Relaxed structures from a DFT study of a regular O atom near the interface of HfO2 on Si(001)

They can include metastable forms and reference structures, such as a clean host or a free molecule. Learned potentials proposed many of the starting structures, and made any amorphous part.

A reaction's end (H5Hf39O90Si104, charge +1), relaxed in r2SCAN:
238
Lattice="10.8885 0 0 0 10.8885 0 -0.3885 -0.5417 31.6355" pbc="T T T"
O 1.294 9.327 0.212
O 1.193 4.148 0.279
Si 0.449 10.69 0.255
Si 7.566 8.352 0.366
Si 5.354 10.726 0.421
Si 2.452 3.133 0.534
Si 10.863 5.187 0.635
Si 7.452 3.164 0.739
Si 5.844 4.965 0.709
Si 2.406 8.208 0.708
H 9.98 10.405 1.134
Si 1.339 1.391 1.734
Si 6.52 1.336 1.854
Si 9.302 4.029 1.919
Si 3.994 4.138 1.945
Si 6.676 6.783 1.918
Si 9.117 9.321 1.893
Si 3.934 9.506 1.882
Si 1.139 6.733 1.965
Si 2.575 0.003 3.208
Si 7.921 -0.018 3.208
Si 10.708 2.607 3.154
Si 5.261 8.118 3.246
Si 10.66 8.123 3.247
Si 5.214 2.665 3.294
Si 2.577 5.443 3.289
Si 8.054 5.465 3.303
Si 1.185 4.009 4.546
Si 1.155 9.536 4.55
Si 9.35 1.295 4.562
Si 6.625 4.065 4.587
Si 3.897 6.803 4.645
Si 6.607 9.493 4.597
Si 3.879 1.326 4.654
Si 9.371 6.791 4.682
Si 8 2.69 5.921
Si 2.511 8.169 5.944
Si 5.262 -0.039 5.97
Si 10.691 -0.036 5.952
Si 2.518 2.695 5.973
Si 5.264 5.415 5.967
Si 10.753 5.39 5.951
Si 7.979 8.161 5.974
Si 1.157 1.333 7.311
Si 6.638 1.332 7.31
Si 9.361 4.047 7.288
Si 3.897 4.055 7.33
Si 1.196 6.771 7.326
Si 6.625 6.789 7.313
Si 3.888 9.5 7.311
Si 9.344 9.501 7.338
Si 2.535 -0.021 8.648
Si 8.007 5.425 8.633
Si 7.985 -0.025 8.696
Si 5.271 2.688 8.675
Si 10.705 2.702 8.667
Si 2.554 5.42 8.703
Si 5.248 8.134 8.663
Si 10.704 8.126 8.681
Si 3.881 1.324 10.025
Si 9.358 1.351 10.032
Si 1.175 4.046 10.05
Si 6.653 4.082 9.993
Si 9.347 6.754 10.039
Si 1.202 9.5 10.009
Si 6.594 9.491 10.037
Si 3.93 6.777 10.056
Si -0.137 -0.007 11.355
Si 5.221 -0.035 11.393
Si 2.539 2.68 11.409
Si 8.013 2.752 11.36
Si 5.302 5.399 11.393
Si 10.717 5.411 11.418
Si 7.939 8.089 11.374
Si 2.558 8.152 11.381
Si 6.576 1.43 12.636
Si 9.348 9.495 12.598
Si 3.934 4.035 12.738
Si 1.238 6.771 12.737
Si 1.191 1.325 12.806
Si 9.362 4.061 12.806
Si 6.62 6.729 12.821
Si 3.879 9.487 12.802
Si 7.984 0.049 13.815
Si 10.686 8.15 13.966
Si 5.269 2.698 14.143
Si 2.645 5.418 14.107
Si 2.541 -0.027 14.203
Si -0.128 2.729 14.179
Si 7.994 5.371 14.216
Si 5.216 8.086 14.153
Si 6.682 9.596 15.155
Si 9.236 1.324 15.307
Si 9.469 6.766 15.418
Si 1.12 9.42 15.434
Si 1.312 4.094 15.525
Si 3.963 1.306 15.572
Si 6.596 4.023 15.615
Si 3.921 6.728 15.651
Si 8.113 8.344 16.434
Si 10.326 10.603 16.554
Si 0.34 5.87 16.72
Si 1.982 7.623 16.669
Si 5.556 -0.013 16.751
Si 7.682 2.294 16.799
Si 2.916 2.967 16.897
Si 5.147 5.207 17.109
O 9.18 9.488 17.196
O 6.637 1.107 17.338
O 6.975 7.65 17.322
O 4.035 4.02 17.584
O 10.587 0.433 18.014
H 8.384 2.84 17.986
O 5.003 9.889 17.958
H 2.154 8.055 18.073
O -0.011 5.418 18.23
O 2.362 2.33 18.298
O 5.741 5.759 18.534
Hf 5.975 8.005 19.029
Hf 9.227 10.233 19.298
O 7.718 8.984 19.396
Hf 0.99 1.398 19.452
O 1.669 10.294 19.526
O 3.908 7.89 19.564
Hf 3.673 9.998 19.689
O 10.573 2.842 19.778
O 8.573 6.154 19.831
O 8.086 0.902 19.872
O 4.322 1.062 19.925
O 5.971 3.014 20.007
Hf 10.111 4.862 19.964
Hf 3.936 3.171 20.167
O 10.119 8.743 20.286
Hf 6.828 4.96 20.423
O 2.48 4.559 20.467
O 8.499 3.778 20.641
O 5.489 9.73 20.607
O 6.518 7.137 20.746
O 10.486 0.379 20.778
Hf 6.244 0.909 20.752
O 4.815 5.062 21.033
O 2.084 1.969 21.058
Hf 3.335 6.616 21.114
Hf 8.39 7.849 21.156
Hf 9.209 2.015 21.367
O 0.353 5.278 21.534
Hf 0.858 9.579 21.457
O 1.52 7.647 21.56
O 2.948 10.073 21.621
O 7.632 9.895 21.873
O 7.308 1.952 22.166
O 4.052 2.883 22.213
Hf 1.668 3.808 22.265
O 4.415 7.67 22.312
O 9.144 6.344 22.399
O -0.22 2.828 22.548
O 6.902 4.939 22.477
O 5.256 0.475 22.627
Hf 3.215 0.879 22.71
Hf 5.706 9.106 22.722
O 10.183 8.735 22.831
O 3.039 5.438 22.913
Hf 0.167 6.769 22.979
Hf 5.017 4.528 23.194
O 7.424 7.963 23.238
O 1.071 -0.259 23.26
O 9.218 0.778 23.391
O 2.05 2.254 23.666
Hf 8.627 9.759 23.698
O 0.873 5.048 24.047
Hf 7.839 6.006 23.992
Hf 0.216 1.481 24.069
Hf 6.793 1.494 24.073
O 1.648 7.735 24.325
O 5.982 3.25 24.398
O 6.677 10.361 24.423
O 3.325 -0.254 24.461
O 5.733 5.99 24.494
O 4.983 8.581 24.732
O 9.947 6.665 24.825
Hf 2.626 6 24.925
O 3.669 4.247 25.06
O 8.56 4.422 25.197
Hf 1.683 9.595 25.212
O 0.261 2.867 25.519
O 5.14 1.335 25.568
Hf 10.53 4.811 25.747
O 8.869 9.617 25.694
O 0.755 0.409 25.78
O 8.001 1.519 25.757
O 7.661 7.032 25.832
Hf 4.818 10.272 25.856
Hf 5.682 7.246 26.072
Hf 4.409 3.006 26.36
O 1.424 5.662 26.533
O 3.674 6.827 26.475
Hf 9.409 7.767 26.545
O 0.364 8.719 26.708
Hf 7.82 3.295 26.831
O 3.082 9.482 26.753
O 5.958 4.192 26.885
O 6.251 9.194 27.037
Hf 8.032 -0.122 27.293
Hf 0.511 1.844 27.331
O 2.539 2.708 27.316
O 9.797 3.392 27.345
O 9.911 6.001 27.5
O 9.849 0.507 27.825
O 4.533 0.327 27.914
O 7.128 1.71 28.018
Hf 2.346 6.669 28.096
O 6.134 6.73 28.097
O 8.936 8.907 28.207
O 1.477 0.231 28.505
Hf -0.024 9.72 28.584
O 7.846 4.331 28.734
O 3.696 5.303 28.674
Hf 3.154 9.935 28.747
O 4.755 2.958 28.768
Hf 5.879 4.888 28.868
Hf 10.113 4.631 29.002
O 1.667 8.471 28.988
O 0.562 2.981 29.076
Hf 2.537 3.629 29.128
Hf 6.38 8.484 29.135
O 6.962 -0.444 29.181
O 1.222 5.373 29.175
O 4.411 8.463 29.244
Hf 5.659 1.171 29.257
O 7.484 7.358 30.49
O 10.328 10.342 30.457
O 4.447 -0.003 30.65
O 2.808 2.461 30.741
O 5.385 4.873 30.798
H 7.286 2.277 30.902
O 9.776 5.119 30.903
H 2.649 7.015 31.165
O 6.073 9.022 31.597

A reaction's end (H5Hf39O90Si104, charge +1), relaxed in r2SCAN:
238
Lattice="10.8885 0 0 0 10.8885 0 -0.3885 -0.5417 31.6355" pbc="T T T"
O 6.542 9.615 0.01
O 1.397 9.409 0.207
O 1.228 4.199 0.274
Si 10.872 10.172 0.264
Si 7.627 8.379 0.392
Si 5.439 10.777 0.465
Si 2.476 3.179 0.55
Si -0.001 5.228 0.636
Si 7.508 3.199 0.749
Si 5.885 4.984 0.71
Si 2.458 8.241 0.711
H 0.429 0.769 0.904
Si 9.294 9.405 1.782
Si 6.595 1.382 1.888
Si 1.417 1.536 1.9
Si 9.345 4.072 1.943
Si 6.707 6.806 1.911
Si 3.988 9.54 1.881
Si 4.039 4.161 1.956
Si 1.176 6.773 1.967
Si 2.61 -0.003 3.23
Si 8.056 0.026 3.153
Si 10.745 2.707 3.25
Si 10.68 8.145 3.249
Si 5.315 8.155 3.248
Si 5.257 2.689 3.311
Si 2.625 5.485 3.289
Si 8.078 5.499 3.314
Si 9.396 1.331 4.592
Si 1.246 4.088 4.597
Si 6.658 4.095 4.602
Si 3.945 6.842 4.648
Si 1.178 9.542 4.565
Si 6.704 9.54 4.552
Si 3.914 1.351 4.661
Si 9.404 6.818 4.691
Si 5.325 -0.019 5.946
Si 8.027 2.715 5.938
Si 10.733 -0.011 5.968
Si 2.56 2.723 5.99
Si 5.297 5.446 5.977
Si 10.784 5.439 5.982
Si 2.55 8.191 5.955
Si 8.016 8.194 5.974
Si 1.195 1.358 7.323
Si 6.666 1.355 7.318
Si 3.934 4.083 7.343
Si 9.394 4.072 7.299
Si 1.23 6.809 7.349
Si 6.66 6.821 7.315
Si 3.94 9.527 7.3
Si 9.376 9.527 7.347
Si 2.578 -0.001 8.646
Si 8.036 5.449 8.637
Si 8.011 -0.005 8.702
Si 5.3 2.708 8.686
Si 10.734 2.721 8.676
Si 2.581 5.44 8.714
Si 5.278 8.156 8.668
Si 10.732 8.156 8.697
Si 3.907 1.344 10.033
Si 9.383 1.371 10.038
Si 6.682 4.104 9.998
Si 9.373 6.775 10.047
Si 1.236 9.526 10.013
Si 6.62 9.51 10.043
Si 1.2 4.065 10.059
Si 3.957 6.798 10.062
Si -0.113 0.011 11.359
Si 5.241 -0.021 11.399
Si 2.558 2.694 11.416
Si 8.034 2.767 11.365
Si 5.323 5.414 11.397
Si 10.736 5.426 11.425
Si 7.958 8.103 11.381
Si 2.578 8.168 11.385
Si 6.593 1.444 12.639
Si 9.369 9.51 12.599
Si 3.953 4.049 12.742
Si 1.255 6.785 12.741
Si 1.207 1.341 12.812
Si 9.379 4.073 12.811
Si 6.637 6.742 12.826
Si 3.895 9.5 12.806
Si 7.996 0.058 13.816
Si 10.698 8.159 13.968
Si 5.281 2.705 14.146
Si 2.657 5.426 14.11
Si 2.552 -0.019 14.205
Si -0.118 2.738 14.184
Si 8.005 5.377 14.22
Si 5.226 8.093 14.156
Si 6.69 9.605 15.154
Si 9.243 1.333 15.31
Si 9.478 6.773 15.418
Si 1.129 9.427 15.437
Si 1.321 4.101 15.527
Si 3.97 1.312 15.575
Si 6.604 4.027 15.62
Si 3.929 6.735 15.655
Si 8.111 8.342 16.43
Si 10.327 10.604 16.549
Si 0.345 5.875 16.722
Si 1.987 7.629 16.67
Si 5.557 -0.012 16.753
Si 7.685 2.294 16.804
Si 2.915 2.967 16.9
Si 5.146 5.204 17.107
O 9.179 9.487 17.191
O 6.639 1.106 17.341
O 6.97 7.646 17.315
O 4.034 4.021 17.586
O 10.578 0.433 18.011
H 8.385 2.838 17.994
O 4.997 9.886 17.956
H 2.153 8.065 18.073
O -0.013 5.415 18.228
O 2.362 2.325 18.303
O 5.74 5.755 18.533
Hf 5.964 7.991 19.023
Hf 9.217 10.222 19.287
Hf 0.98 1.385 19.446
O 7.704 8.976 19.391
O 1.653 10.279 19.518
O 3.894 7.869 19.557
Hf 3.655 9.977 19.681
O 10.562 2.828 19.776
O 8.556 6.142 19.817
O 8.072 0.887 19.866
O 4.306 1.041 19.927
O 5.954 2.998 19.997
Hf 10.092 4.847 19.951
Hf 3.921 3.152 20.16
O 10.107 8.726 20.265
Hf 6.809 4.945 20.414
O 2.46 4.535 20.463
O 8.482 3.764 20.632
O 5.466 9.706 20.603
Hf 6.231 0.88 20.746
O 6.504 7.125 20.744
O 10.472 0.363 20.771
O 4.794 5.043 21.023
O 2.066 1.946 21.058
Hf 3.313 6.591 21.104
Hf 8.38 7.834 21.145
Hf 9.191 1.999 21.36
Hf 0.836 9.555 21.447
O 0.331 5.254 21.524
O 1.497 7.623 21.553
O 2.922 10.055 21.615
O 7.599 9.884 21.866
O 7.287 1.934 22.153
O 4.034 2.86 22.209
Hf 1.644 3.782 22.258
O 4.388 7.647 22.303
O 9.114 6.315 22.383
O -0.24 2.803 22.549
O 6.875 4.921 22.466
O 5.237 0.454 22.622
Hf 3.2 0.862 22.7
Hf 5.682 9.078 22.714
O 10.141 8.701 22.801
O 3.016 5.408 22.906
Hf 0.136 6.739 22.969
Hf 4.997 4.501 23.19
O 7.4 7.945 23.233
O 1.028 -0.306 23.268
O 9.196 0.759 23.376
O 2.024 2.221 23.66
Hf 8.602 9.741 23.682
O 0.843 5.015 24.033
Hf 7.805 5.985 23.978
Hf 0.192 1.45 24.067
Hf 6.77 1.476 24.058
O 1.611 7.701 24.32
O 5.988 3.239 24.385
O 6.649 10.342 24.424
O 3.289 -0.277 24.453
O 5.688 5.975 24.482
O 4.946 8.563 24.722
O 9.905 6.628 24.804
Hf 2.598 5.961 24.91
O 3.639 4.205 25.064
O 8.526 4.396 25.177
Hf 1.651 9.566 25.193
O 0.229 2.83 25.522
O 5.104 1.327 25.553
O 7.981 1.499 25.736
Hf 10.49 4.772 25.731
O 8.855 9.59 25.667
O 0.724 0.373 25.79
O 7.613 6.994 25.826
Hf 4.792 10.259 25.841
Hf 5.637 7.23 26.069
Hf 4.358 2.972 26.386
O 1.384 5.61 26.508
O 3.63 6.795 26.469
Hf 9.361 7.73 26.521
O 0.324 8.669 26.702
O 3.052 9.45 26.739
Hf 7.768 3.279 26.809
O 5.907 4.182 26.874
O 6.215 9.185 27.015
Hf 7.988 -0.14 27.259
Hf 0.457 1.81 27.341
O 2.481 2.671 27.329
O 9.748 3.355 27.336
O 9.876 5.965 27.482
O 9.806 0.46 27.834
O 4.474 0.321 27.905
O 7.088 1.703 27.985
Hf 2.273 6.613 28.068
O 6.075 6.731 28.104
O 8.848 8.855 28.158
O 1.41 0.182 28.552
Hf -0.072 9.661 28.556
O 4.707 2.947 28.748
O 7.804 4.326 28.718
O 3.638 5.279 28.682
Hf 3.112 9.89 28.715
Hf 5.828 4.881 28.855
Hf 10.046 4.599 28.995
O 1.65 8.413 28.957
O 6.946 -0.437 29.146
O 0.501 2.943 29.086
Hf 2.479 3.6 29.136
Hf 6.416 8.484 29.137
Hf 5.619 1.156 29.241
O 1.161 5.331 29.159
O 4.452 8.554 29.318
O 10.078 9.98 30.42
O 7.502 7.375 30.505
O 4.543 0.092 30.726
O 2.79 2.445 30.748
O 5.384 4.86 30.792
H 7.353 2.3 30.92
O 9.771 5.119 30.904
H 2.692 7.033 31.171

A reaction's end (H5Hf39O90Si104, charge +1), relaxed in r2SCAN:
238
Lattice="10.8885 0 0 0 10.8885 0 -0.3885 -0.5417 31.6355" pbc="T T T"
O 1.208 9.432 0.008
O 1.163 4.159 0.271
Si 7.601 8.374 0.407
Si 5.336 10.715 0.422
Si 0.063 10.513 0.488
Si 2.375 3.087 0.552
Si 10.838 5.206 0.635
Si 2.286 8.305 0.607
Si 7.416 3.19 0.732
Si 5.799 4.984 0.708
Si 1.189 1.347 1.694
Si 9.256 9.475 1.747
Si 6.497 1.352 1.837
Si 3.853 9.529 1.835
Si 3.942 4.132 1.923
Si 9.27 4.052 1.916
Si 1.095 6.799 1.924
Si 6.645 6.798 1.905
Si 7.961 0.012 3.133
Si 2.508 0.032 3.175
Si 10.678 2.634 3.154
Si 2.548 5.491 3.242
Si 5.214 8.147 3.201
Si 10.602 8.165 3.217
Si 5.184 2.682 3.278
Si 8.014 5.485 3.297
Si 1.16 4.054 4.513
Si 1.126 9.542 4.53
Si 6.606 9.53 4.518
Si 3.838 1.341 4.62
Si 9.319 1.326 4.552
Si 6.596 4.078 4.576
Si 3.872 6.828 4.618
Si 9.343 6.818 4.658
Si 5.25 -0.021 5.917
Si 10.667 -0.016 5.929
Si 2.491 2.726 5.941
Si 7.971 2.709 5.915
Si 5.236 5.437 5.945
Si 10.727 5.42 5.928
Si 2.488 8.188 5.927
Si 7.944 8.19 5.936
Si 6.609 1.345 7.289
Si 1.137 1.355 7.284
Si 3.873 4.074 7.309
Si 9.342 4.069 7.27
Si 1.174 6.791 7.309
Si 6.603 6.812 7.287
Si 3.881 9.52 7.278
Si 9.317 9.52 7.311
Si 2.524 0 8.618
Si 10.687 2.72 8.648
Si 7.988 5.448 8.612
Si 5.23 8.153 8.644
Si 7.962 -0.009 8.675
Si 5.248 2.705 8.657
Si 2.532 5.437 8.687
Si 10.681 8.148 8.66
Si 3.864 1.339 10.01
Si 9.341 1.366 10.013
Si 1.159 4.06 10.035
Si 6.638 4.098 9.974
Si 3.914 6.792 10.039
Si 9.331 6.771 10.024
Si 1.189 9.519 9.985
Si 6.579 9.505 10.021
Si 10.739 0.009 11.338
Si 7.999 2.766 11.345
Si 5.208 -0.02 11.38
Si 2.524 2.693 11.397
Si 5.288 5.413 11.378
Si 10.703 5.426 11.405
Si 7.925 8.104 11.362
Si 2.543 8.168 11.364
Si 6.567 1.44 12.626
Si 9.34 9.507 12.586
Si 3.924 4.045 12.727
Si 1.229 6.782 12.725
Si 1.179 1.337 12.796
Si 9.352 4.072 12.795
Si 6.609 6.741 12.809
Si 3.868 9.498 12.79
Si 7.978 0.06 13.809
Si 10.678 8.159 13.956
Si 5.26 2.706 14.135
Si 2.639 5.427 14.099
Si 5.207 8.097 14.145
Si 2.532 -0.017 14.193
Si -0.136 2.74 14.173
Si 7.986 5.382 14.206
Si 6.679 9.603 15.15
Si 9.232 1.331 15.306
Si 9.467 6.772 15.411
Si 1.115 9.426 15.426
Si 1.311 4.099 15.523
Si 3.959 1.309 15.57
Si 6.591 4.028 15.607
Si 3.919 6.734 15.648
Si 8.114 8.35 16.427
Si 10.327 -0.279 16.551
Si 0.339 5.875 16.718
Si 1.98 7.632 16.665
Si 5.555 -0.01 16.752
Si 7.676 2.299 16.795
Si 2.919 2.971 16.9
Si 5.15 5.21 17.108
O 9.179 9.495 17.199
O 6.631 1.114 17.342
O 6.983 7.657 17.327
O 4.04 4.024 17.593
O 10.601 0.426 18.019
H 8.374 2.848 17.985
O 5.013 9.89 17.969
H 2.157 8.067 18.07
O -0.007 5.418 18.231
O 2.379 2.332 18.311
O 5.754 5.756 18.537
Hf 5.991 7.997 19.034
Hf 9.245 10.217 19.301
O 7.736 8.969 19.412
Hf 1.007 1.384 19.453
O 1.686 10.283 19.538
O 3.923 7.88 19.581
Hf 3.69 9.986 19.696
O 10.594 2.831 19.793
O 8.589 6.144 19.846
O 8.102 0.884 19.88
O 4.33 1.053 19.945
O 5.982 3.002 20.015
Hf 10.128 4.851 19.964
Hf 3.945 3.164 20.164
O 10.136 8.73 20.298
Hf 6.841 4.951 20.422
O 2.494 4.552 20.481
O 8.514 3.766 20.64
O 5.506 9.724 20.621
O 10.505 0.366 20.787
Hf 6.259 0.906 20.755
O 6.531 7.126 20.754
O 4.83 5.052 21.041
O 2.097 1.961 21.066
Hf 3.358 6.606 21.131
Hf 8.404 7.835 21.167
Hf 9.23 2.005 21.369
O 0.363 5.261 21.545
Hf 0.875 9.565 21.467
O 1.539 7.632 21.581
O 2.963 10.063 21.632
O 7.65 9.87 21.893
O 7.334 1.937 22.169
O 4.069 2.871 22.217
Hf 1.682 3.792 22.272
O 4.431 7.662 22.337
O 9.16 6.33 22.417
O 6.916 4.933 22.48
O 5.284 0.471 22.639
O -0.205 2.808 22.568
Hf 3.24 0.873 22.709
Hf 5.725 9.097 22.739
O 10.2 8.716 22.845
O 3.059 5.417 22.929
Hf 0.182 6.751 22.993
Hf 5.039 4.502 23.204
O 1.09 -0.282 23.281
O 7.436 7.941 23.26
O 9.235 0.757 23.41
O 2.068 2.233 23.674
Hf 8.647 9.737 23.712
Hf 7.851 5.981 23.999
Hf 0.237 1.46 24.083
Hf 6.82 1.473 24.073
O 0.89 5.025 24.058
O 6.033 3.234 24.389
O 1.664 7.716 24.354
O 6.694 10.342 24.44
O 3.361 -0.271 24.464
O 5.741 5.968 24.515
O 9.966 6.639 24.842
O 5.007 8.568 24.768
Hf 2.645 5.972 24.934
O 3.686 4.211 25.084
O 8.579 4.395 25.208
Hf 1.73 9.588 25.211
O 0.292 2.833 25.546
O 5.152 1.333 25.588
O 8.889 9.575 25.71
O 0.777 0.378 25.804
O 8.027 1.478 25.769
Hf 10.548 4.774 25.759
O 7.671 6.994 25.851
Hf 4.846 10.265 25.885
Hf 5.694 7.226 26.092
Hf 4.396 2.975 26.405
O 1.444 5.628 26.542
O 3.689 6.809 26.486
Hf 9.406 7.719 26.554
O 0.369 8.716 26.738
Hf 7.824 3.259 26.831
O 3.102 9.499 26.773
O 5.958 4.149 26.904
O 6.302 9.197 27.072
Hf 8.057 -0.163 27.297
Hf 0.506 1.798 27.361
O 2.543 2.637 27.363
O 9.8 3.34 27.353
O 9.931 5.959 27.505
O 4.588 0.284 27.946
O 9.876 0.431 27.876
O 7.153 1.662 28.024
Hf 2.38 6.607 28.108
O 6.156 6.712 28.119
O 8.978 8.841 28.236
O 1.465 0.162 28.598
O 3.714 5.226 28.648
Hf 0.04 9.603 28.561
O 7.858 4.294 28.733
O 4.781 2.909 28.817
Hf 3.198 9.918 28.799
Hf 5.895 4.865 28.883
Hf 10.118 4.59 29.013
O 1.712 8.411 28.975
O 0.553 2.933 29.097
Hf 2.532 3.577 29.17
O 1.238 5.321 29.184
O 4.428 8.422 29.25
Hf 6.404 8.463 29.178
O 7.076 -0.467 29.265
Hf 5.704 1.152 29.292
H 9.043 -0.412 30.409
O 7.511 7.373 30.519
O 9.99 10.294 30.544
O 4.444 -0.044 30.619
O 2.766 2.408 30.769
O 5.365 4.896 30.791
H 7.25 2.302 30.885
O 9.76 5.121 30.886
H 2.554 7.08 31.099
O 6.067 9.016 31.602

A reaction's end (H5Hf39O90Si104, charge +1), relaxed in HSE06:
238
Lattice="10.8885 0 0 0 10.8885 0 -0.3885 -0.5417 31.6355" pbc="T T T"
O 6.489 9.596 0.028
O 1.304 9.34 0.246
O 1.189 4.147 0.32
Si 0.455 10.695 0.269
Si 7.572 8.373 0.399
Si 5.388 10.761 0.468
Si 2.449 3.137 0.563
Si 5.854 4.969 0.733
Si 10.866 5.194 0.651
Si 2.417 8.226 0.742
Si 7.461 3.177 0.789
H 9.966 10.415 1.129
Si 1.334 1.398 1.759
Si 6.537 1.355 1.911
Si 9.309 4.049 1.949
Si 6.676 6.794 1.934
Si 9.131 9.335 1.921
Si 3.946 9.532 1.905
Si 4 4.143 1.962
Si 1.144 6.742 1.981
Si 2.579 0.017 3.229
Si 7.938 -0.007 3.241
Si 10.711 2.619 3.176
Si 5.215 2.681 3.324
Si 2.583 5.451 3.303
Si 8.054 5.483 3.323
Si 5.265 8.131 3.262
Si 10.671 8.132 3.267
Si 9.359 1.309 4.587
Si 1.191 4.019 4.559
Si 6.628 4.081 4.605
Si 1.163 9.546 4.566
Si 6.613 9.502 4.613
Si 3.879 1.338 4.674
Si 3.901 6.814 4.657
Si 9.374 6.806 4.699
Si 8.001 2.701 5.934
Si 5.265 -0.031 5.979
Si 10.697 -0.028 5.967
Si 2.518 2.706 5.988
Si 5.265 5.427 5.979
Si 10.756 5.399 5.959
Si 2.514 8.176 5.955
Si 7.981 8.171 5.989
Si 1.16 1.341 7.322
Si 6.639 1.34 7.317
Si 3.899 4.065 7.338
Si 9.363 4.056 7.295
Si 1.197 6.779 7.332
Si 6.626 6.798 7.322
Si 3.891 9.507 7.317
Si 9.346 9.511 7.348
Si 8.008 5.431 8.635
Si 2.537 -0.016 8.652
Si 7.984 -0.017 8.699
Si 5.271 2.694 8.678
Si 10.704 2.708 8.67
Si 2.553 5.427 8.707
Si 5.247 8.142 8.667
Si 10.704 8.132 8.684
Si 3.881 1.328 10.023
Si 9.356 1.358 10.032
Si 1.173 4.051 10.048
Si 6.653 4.088 9.991
Si 9.346 6.759 10.038
Si 1.201 9.505 10.008
Si 6.593 9.498 10.036
Si 3.929 6.783 10.056
Si -0.14 -0.003 11.349
Si 5.218 -0.031 11.389
Si 2.535 2.681 11.401
Si 8.011 2.757 11.355
Si 5.299 5.402 11.386
Si 10.715 5.414 11.413
Si 7.935 8.092 11.366
Si 2.555 8.157 11.376
Si 6.573 1.434 12.626
Si 9.343 9.498 12.586
Si 3.929 4.037 12.723
Si 1.235 6.774 12.728
Si 1.187 1.328 12.796
Si 9.359 4.064 12.798
Si 6.617 6.734 12.809
Si 3.874 9.49 12.794
Si 7.978 0.05 13.8
Si 10.68 8.151 13.949
Si 5.263 2.7 14.125
Si 2.64 5.416 14.089
Si 5.21 8.086 14.138
Si 2.535 -0.026 14.189
Si -0.132 2.73 14.166
Si 7.989 5.375 14.2
Si 6.674 9.598 15.14
Si 9.233 1.322 15.289
Si 9.462 6.771 15.4
Si 1.111 9.418 15.414
Si 1.308 4.095 15.505
Si 3.957 1.309 15.551
Si 6.587 4.027 15.591
Si 3.916 6.722 15.626
Si 8.107 8.349 16.417
Si 10.319 10.6 16.54
Si 1.975 7.616 16.637
Si 5.545 -0.008 16.732
Si 0.33 5.868 16.697
Si 7.672 2.295 16.764
Si 2.911 2.968 16.876
Si 5.14 5.206 17.089
O 9.172 9.49 17.182
O 6.626 1.115 17.302
O 6.971 7.667 17.312
O 4.03 4.021 17.553
O 4.994 9.907 17.948
O 10.586 0.421 18.001
H 8.366 2.84 17.955
H 2.162 8.046 18.039
O -0.03 5.416 18.202
O 2.356 2.324 18.271
O 5.735 5.758 18.511
Hf 5.976 8.004 19.021
Hf 9.226 10.227 19.287
Hf 0.993 1.394 19.434
O 7.722 8.973 19.398
O 1.672 10.297 19.518
O 3.907 7.896 19.556
Hf 3.676 10.001 19.687
O 10.573 2.835 19.768
O 8.577 6.145 19.839
O 8.083 0.888 19.874
O 4.319 1.064 19.941
Hf 10.111 4.854 19.943
O 5.965 3.009 20.023
Hf 3.934 3.173 20.177
O 10.113 8.746 20.284
Hf 6.827 4.956 20.426
O 2.482 4.565 20.469
O 8.501 3.772 20.624
O 5.49 9.732 20.6
O 6.519 7.125 20.729
O 10.489 0.377 20.759
Hf 6.242 0.908 20.757
O 2.085 1.98 21.041
O 4.813 5.06 21.031
Hf 3.334 6.616 21.11
Hf 8.387 7.842 21.151
Hf 9.21 2.011 21.352
Hf 0.852 9.574 21.447
O 0.342 5.271 21.523
O 1.514 7.643 21.555
O 2.938 10.076 21.611
O 7.622 9.881 21.878
O 7.317 1.938 22.17
O 4.039 2.888 22.215
Hf 1.661 3.807 22.259
O 4.415 7.671 22.302
O 9.139 6.345 22.405
O -0.222 2.817 22.539
O 6.898 4.934 22.477
O 5.253 0.476 22.624
Hf 3.209 0.878 22.698
Hf 5.704 9.101 22.721
O 10.179 8.729 22.825
O 3.037 5.442 22.908
Hf 0.158 6.764 22.973
Hf 5.011 4.531 23.192
O 7.419 7.956 23.235
O 1.071 -0.268 23.255
O 9.228 0.762 23.389
O 2.041 2.246 23.649
Hf 8.62 9.75 23.694
O 0.87 5.046 24.04
Hf 7.836 6.001 23.996
Hf 0.214 1.474 24.06
Hf 6.78 1.491 24.074
O 1.637 7.728 24.322
O 3.328 -0.263 24.45
O 5.958 3.24 24.395
O 6.67 10.358 24.415
O 5.738 5.981 24.497
O 4.989 8.568 24.732
O 9.94 6.65 24.824
Hf 2.616 5.996 24.917
O 3.665 4.249 25.05
O 8.555 4.413 25.204
Hf 1.682 9.594 25.194
O 0.255 2.856 25.515
O 5.136 1.327 25.572
Hf 10.522 4.799 25.744
O 8.859 9.602 25.689
O 0.762 0.407 25.769
O 7.985 1.512 25.757
O 7.659 7.022 25.836
Hf 4.825 10.262 25.844
Hf 5.682 7.236 26.08
Hf 4.406 3.005 26.345
O 1.42 5.647 26.523
O 3.666 6.813 26.474
Hf 9.412 7.759 26.539
O 0.357 8.723 26.697
O 3.088 9.473 26.732
Hf 7.821 3.285 26.845
O 5.955 4.17 26.897
O 6.243 9.176 27.033
Hf 8.041 -0.127 27.292
Hf 0.518 1.835 27.324
O 2.546 2.699 27.317
O 9.803 3.388 27.343
O 9.918 5.991 27.499
O 9.861 0.493 27.819
O 4.542 0.307 27.917
O 7.152 1.701 28.031
Hf 2.334 6.633 28.086
O 6.117 6.719 28.111
O 8.946 8.898 28.201
O 1.482 0.213 28.497
Hf -0.02 9.711 28.581
O 7.845 4.326 28.731
O 3.693 5.281 28.679
Hf 3.153 9.914 28.707
O 4.757 2.94 28.785
Hf 5.868 4.869 28.88
Hf 10.115 4.619 29.004
O 1.677 8.445 28.957
O 0.565 2.966 29.067
Hf 2.538 3.606 29.138
Hf 6.392 8.479 29.136
O 6.977 -0.456 29.165
O 1.224 5.346 29.174
Hf 5.668 1.153 29.258
O 4.436 8.505 29.288
O 7.481 7.388 30.522
O 10.356 10.333 30.463
O 4.522 0.055 30.705
O 2.787 2.464 30.766
O 5.404 4.851 30.815
O 9.793 5.103 30.908
H 7.302 2.278 30.959
H 2.656 7.038 31.197
